clean tungsten (110) surface, reaction C5H14NSi* → CH2* + C4H12NSi* at a full inhibitor layer of (dimethylamino)trimethylsilane (bound by SiMe3(NMe2) → SiC5H14N* + ½ H2; 2.0 per nm²), 1.48 nm² cell | optB88-vdW//r²SCAN+rVV10 (remark: r2SCAN+rVV10 missed its lab check on layers' densities and losses) | energy barrier to reaction: 0.23 eV